According to r2SCAN meta-GGA, Au12Zn3Al in P4/mmm has a states at the Fermi level per eV per atom of its element (Au 5d) of 0.10, a states at the Fermi level per eV per atom of its element (Zn 3d) of 0.003 and a states at the Fermi level per eV per atom of its element (Al 3p) of 0.58.
At the r2SCAN meta-GGA level, rhombohedral ordered Zr₀.₇₅Ti₀.₂₅Al₂ in No. 160 shows a states at the Fermi level per eV per atom of its element (Zr 4d) of 0.49, a states at the Fermi level per eV per atom of its element (Ti 3d) of 0.68 and a states at the Fermi level per eV per atom of its element (Al 3p) of 0.023.
According to r2SCAN meta-GGA, orthorhombic InAu₂Mg in No. 59 has a states at the Fermi level per eV per atom of its element (Au 5d) of 0.066, a states at the Fermi level per eV per atom of its element (In 5s) of 0.096 and a states at the Fermi level per eV per atom of its element (In 5p) of 0.44.
According to r2SCAN meta-GGA, tetragonal Al₂₁Pd₈ in No. 88 has a states at the Fermi level per eV per atom of its element (Pd 4d) of 0.10 and a states at the Fermi level per eV per atom of its element (Al 3p) of 0.18.
According to r2SCAN meta-GGA, rhombohedral AuAgPt₂Ca₄ in No. 166 has a states at the Fermi level per eV per atom of its element (Ca 3d) of 0.53, a states at the Fermi level per eV per atom of its element (Pt 5d) of 0.12, a states at the Fermi level per eV per atom of its element (Ag 4d) of 0.021 and a states at the Fermi level per eV per atom of its element (Au 5d) of 0.028.
According to r2SCAN meta-GGA, orthorhombic Al₃Au₂NiZr₂Sc in No. 38 has a states at the Fermi level per eV per atom of its element (Sc 3d) of 0.79, a states at the Fermi level per eV per atom of its element (Zr 4d) of 0.99, a states at the Fermi level per eV per atom of its element (Ni 3d) of 0.30, a states at the Fermi level per eV per atom of its element (Au 5d) of 0.12 and a states at the Fermi level per eV per atom of its element (Al 3p) of 0.33.
At the r2SCAN meta-GGA level, orthorhombic SnPd₅Sc₆ in No. 65 shows a states at the Fermi level per eV per atom of its element (Sc 3d) of 0.71, a states at the Fermi level per eV per atom of its element (Pd 4d) of 0.22, a states at the Fermi level per eV per atom of its element (Sn 5s) of 0.037 and a states at the Fermi level per eV per atom of its element (Sn 5p) of 0.43.
At the r2SCAN+rVV10 level, orthorhombic Ce₂KS₆ in No. 71 shows a states at the Fermi level per eV per atom of its element (Ce 5d) of 0.042, a states at the Fermi level per eV per atom of its element (Ce 4f) of 2.24 and a states at the Fermi level per eV per atom of its element (S 3p) of 0.013.